DFT results

HISS gives a substitutional bismuth dopant in diamond cubic silicon (Fd-3m, No. 227) (net spin 0 μB at charge +1 and 1 μB at charge 0) (remark: depends on the cell's size; such barriers missed their lab check, and real ones can be far lower) a classical e⁻ capture barrier (CCD curve crossing, q_initial = +1) of 0.00 eV and a Marcus barrier height for electron trapping at the defect with charge +1 of 0.00 eV.
HISS predicts that the oxygen vacancy in baddeleyite-type hafnia (on the O site with 4 Hf neighbours at a mean 2.20 Å, net spin 1 μB at charge +1 and 0 μB at charge 0, in a metastable form at charge +1) (remark: such barriers missed their lab check, and real ones can be far lower) has a classical e⁻ capture barrier (CCD curve crossing, q_initial = +1) of 0.36 eV and a Marcus barrier height for electron trapping at the defect with charge +1 of 0.34 eV.
HSE06 hybrid DFT predicts that iridium at the gallium position in wurtzite gallium nitride (P63mc, No. 186) (net spin 0 μB at charge +2 and 1 μB at charge +1) (remark: from an extrapolated curve; such barriers missed their lab check, and real ones can be far lower) has a classical e⁻ capture barrier (CCD curve crossing, q_initial = +2) of 0.57 eV.
HSE06 hybrid DFT gives the carbon vacancy complexed with the silicon vacancy in 4H-silicon carbide (on the hexagonal site of C and the quasi-cubic site of Si, net spin 0 μB at charge -2 and 1 μB at charge -3) (remark: such barriers missed their lab check, and real ones can be far lower) a classical e⁻ capture barrier (CCD curve crossing, q_initial = -2) of 0.09 eV and a Marcus barrier height for electron trapping at the defect with charge -2 of 0.08 eV.
HISS predicts that interstitial Ag in β-Si3N4 (P63/m) (net spin 0 μB at charge +1 and 1 μB at charge 0) (remark: such barriers missed their lab check, and real ones can be far lower) has a classical e⁻ capture barrier (CCD curve crossing, q_initial = +1) of 0.11 eV and a Marcus barrier height for electron trapping at the defect with charge +1 of 0.08 eV.
DD-r2SCAN predicts that the oxygen vacancy in α-quartz silica (P3221, No. 154) (net spin 0 μB at charge +2 and 1 μB at charge +1) (remark: one charge is never the lowest (negative U); the carrier changes its orbital on the way; one vibration describes it poorly; such barriers missed their lab check, and real ones can be far lower) has a classical h⁺ capture barrier (CCD curve crossing, q_initial = +1) of 1.16 eV and a Marcus hole-capture barrier, q = +1 of 0.44 eV.